1. cubic CoMn (Pm-3m, #221): AM05 net moment 2.01 μB/atom
2. rhombohedral LaZrN₂ (R-3m, #166), P replacing N, sublattice concentration 1/14: HSE density of states within about 0.4 eV of the Fermi level 0.230 states/eV per atom
3. monoclinic Cs₂Cd₂SPo₂ (C2/m, #12), (010) surface plane, 9.4 Å thick film: GGA-PBEsol surface energy 0.27 J/m2
4. CaSn2Se3 (C2/m), (010) surface, 6.3 Å film: r2SCAN+rVV10 theoretical band gap 0.00 eV